Ru2B3 [P63/mmc] by RPBE (remark: not checked against measurements) => (ρ₀λ)_a, constant mean free path 13.4 ×10⁻¹⁶ Ω m², resistivity–mean free path product for transport along c, constant-λ approximation 19.8 ×10⁻¹⁶ Ω m², (ρ₀λ)_avg, average over transport directions, constant mean free path 15.0 ×10⁻¹⁶ Ω m²